DFT results

DFT-PBE predicts that RbLiMgS2 (I-4m2) has a formation energy of -1.37 eV/atom.